Crystal & System & Method & Remark & Electronic energy of the quartet relative to the doublet [eV] \\
\hline
gaseous Ti(NMe2)(OH)⁻ & doublet, anion of: (dimethylamido)(hydroxo)titanium & PBE0-D3(BJ)//ωB97X-D3(BJ) & - & 0.24 \\
gaseous CoCp(CO)(N2)⁺ & doublet, cation of: carbonyl(cyclopentadienyl)(dinitrogen)cobalt & PBE0-D3(BJ)//ωB97X-D3(BJ) & - & 0.52 \\
gaseous RhCl(NH2) & name: amidochlororhodium & ωB97M-V//ωB97X-D3(BJ) & a ground state's spin is unsure & 0.04 \\
gaseous RuBr2(CO)2⁺ & doublet, cation of: dibromodicarbonylruthenium & B2GP-PLYP-D3(BJ)//ωB97X-D3(BJ) & a ground state's spin is unsure & 0.38 \\